MnCoFe6Pt2Ni6 (#8) by SOGGA11 (remark: doubtful: it includes the strain energy of another functional's geometry) -> formation energy per atom 0.0 eV per atom
LaY2O4I (#123) by WC (remark: doubtful: it includes the strain energy of another functional's geometry) -> formation energy per atom -3.2 eV per atom